DFT results

tetragonal RbLiMgTe2 (I-4m2) by PBEsol (remark: without LO-TO splitting) -> highest phonon wavenumber at q = 0 (without LO–TO splitting) 317 cm^-1